DFT results

Formula; Space group; Method; Result
Cs2Sn(NH2)6; No. 147; r²SCAN+rVV10; "shear modulus of elasticity 10.5 GPa; Young's modulus 26.3 GPa; Poisson's ratio σ 0.25; crystal density 3.52 g/cc; modulus of hydrostatic compression 17.8 GPa; universal anisotropy index (5G_V/G_R + K_V/K_R − 6) 0.13"
Sr2FeN2; No. 2; r2SCAN; "mean Bader basin volume V_Bader of Sr 19.1 Å³; mean Bader basin volume V_Bader of Fe 17.6 Å³; mean Bader basin volume V_Bader of N 18.4 Å³"